According to r²SCAN+rVV10, the calcium tin oxide Ca3Sn2O7 (Cmc2_1, orthorhombic) has a total magnetic moment per atom of 0.00 μB per atom.

At the HSEsol level, Cl40GeTl24Zn7 (I-4m2, tetragonal) shows a mean atomic volume of 27.6 Å³/atom.

At the r2SCAN level, TiIrZn2 (Fm-3m) shows a mean atomic volume of 13.9 Å³/atom.

According to HSE06, rock salt BaO has a HSE06 Fermi surface complexity factor for electrons of 3.6, a HSE06 electron effective mass along the lightest direction of 0.50 m_0, a m_e* (HSE06, heaviest direction) of 0.50 m_0, an assured N_v*K* for electrons (HSE06) of 3.6, an assured electron density-of-states effective mass (HSE06) of 1.16 m_0 and a minimum vertical separation between the two lowest conduction bands near the CBM (HSE06, up to 5 eV) of 4.12 eV.

At the HSE06 level, SrCd2P2 (P-3m1) shows a hole Fermi surface complexity factor (HSE06) of 1.1, a m_h* in the lightest direction (HSE06) of 0.41 m_0, a HSE06 hole effective mass along the heaviest direction of 0.69 m_0, a min[E_VB1(k) − E_VB2(k)] for the top two valence bands near the VBM (HSE06) of 0.04 eV, an assured hole Fermi surface complexity factor (HSE06) of 1.1 and an assured hole density-of-states effective mass (HSE06) of 0.52 m_0.

According to r2SCAN, the calcium copper silicide CaCu2Si (P6_3/mmc, hexagonal) has a modulus of rigidity (G) of 44 GPa and a Young modulus of 110 GPa.

At the r2SCAN level, Er2UCo2 (C2/m) (remark: 4f moments left out; the magnetic order is undecided) shows a total magnetic moment per atom of 0.12 μB per atom.

According to r²SCAN+rVV10, Sb2Sn2Te5 (P-3m1, trigonal) has a mean atomic volume of 32.3 Å³/atom.

According to optB86b-vdW, the titanium nitride TiN has a surface energy γ of the lowest-energy face in its most stable termination of 1.72 J m-2 and a work function of the most stable termination of the lowest-energy surface of 3.12 eV.

According to r2SCAN, Hf2MoTl (Fm-3m) has a modulus of rigidity (G) of 38 GPa and a Young modulus of 106 GPa.

At the r²SCAN+rVV10 level, the (105) surface plane of lanthanum tin telluride La4SnTe3 (I4/mmm, tetragonal) shows a workfunction of 2.95 eV.

As measured, AlO4P (berlinite, P3121) has a shear modulus of 33 GPa (single crystal, 298 K, isotropic average). According to r²SCAN+rVV10, CrVO4-type AlO4P has a modulus of rigidity (G) of 106 GPa and a Young modulus of 255 GPa.

At the r2SCAN level, Ba24Hf5WO36 (P-3) shows a mass density of 6.84 g/cm3, a formation energy ΔE_cp relative to the most competing phases of 71 meV per atom and a crystal binding energy relative to isolated atoms of 5.94 eV per atom.

At the r²SCAN+U level, the titanium vanadium oxide TiV2O4 (C2/m, monoclinic) shows a bulk elastic modulus of 156 GPa.

According to r2SCAN, the Y-Pt compound Y5Pt2 (C2/c, monoclinic) has a ΔH_f of -0.86 eV per atom.

According to HSE06, the scandium molybdenum nitride Sc3MoN4 (P2/c, monoclinic) has a ΔH_f of -1.67 eV per atom.

At the r²SCANh level, the magnesium zinc sulfide MgZnS2 (P-4m2, tetragonal) shows a mean atomic volume of 21.1 Å³/atom.

According to r2SCAN, fcc Th has a ΔH_f of 0.00 eV per atom.

At the DD-RSH-CAM, as a correction to r²SCAN+rVV10 level, BrO3SeTb (010) (Pnma, orthorhombic) (remark: 4f levels left out) shows an ionization energy (IE) calculated with the DD-RSH-CAM hybrid functional of 8.85 eV and an electron affinity χ calculated with DD-RSH-CAM of 1.82 eV.

At the r2SCAN level, the lutetium indium aluminum phosphide LuIn3Al8P12 (P1, triclinic) shows a total magnetic moment per atom of 0.00 μB per atom.

At the r2SCAN level, the (111) surface plane of Tb-Ni-In compound Tb2Ni2In (Cmmm, orthorhombic) (without spin polarization) shows a workfunction of 3.57 eV.

At the r²SCAN+rVV10 level, Cu2Ga2SeTe3 (C2, monoclinic) shows a crystal elongation from the Wulff construction of 1.11 and a flatness of the equilibrium crystal shape of 1.023.

According to r2SCAN, the hafnium zinc nitride Hf4ZnN2 (P6_3/mmc, hexagonal) has a ΔH_f of -1.18 eV per atom.

According to r2SCAN, the (0001) surface of WC-type MoN (P-6m2) has an E_surf of 1.59 J m-2.